Compound & Space group & Theory & Incompressibility [GPa] \\
\hline
ScTa2S6 & C2/m & r2SCAN+rVV10 & 41 \\